bare TiN(100), reaction Ru(chd)(CO)3 → Ru(chd)(CO)2* + CO* (Ru(chd)(CO)3 = tricarbonyl(1,3-cyclohexadiene)ruthenium) at a full inhibitor layer of aniline (bound by aniline → C6H6N* + ½ H2; 4.5 per nm²), 1.78 nm² cell, gas at 10 Pa by transition-state theory on optB88-vdW//r²SCAN+rVV10 (remark: not checked against measurements; from a constrained structure, not a true saddle; the final products' energy is unknown; with estimated vibrations) → lg(r_net / s⁻¹) per site, competing pathways excluded, T = 150 °C -50.2, lg(r_net / s⁻¹) per site, competing pathways excluded, T = 250 °C -41.2, lg(r_net / s⁻¹) per site, competing pathways excluded, T = 350 °C -35.0